When the oxidative addition reaction Ni(CO)$_{3}$ + H$_{2}$S → NiH(SH)(CO)$_{3}$ in the gas phase is calculated with transition-state theory with Eckart tunneling on ωB97M-V//ωB97X-D3(BJ) (remark: this method missed its lab check on rates; may be far slower at low pressure), the log10 per-collision reaction probability (HPL, 100 °C) is -17.6, the log10 per-collision reaction probability (HPL, 200 °C) is -14.6, the log10 per-collision reaction probability (HPL, 300 °C) is -12.7 and the log10 per-collision reaction probability (HPL, 400 °C) is -11.3.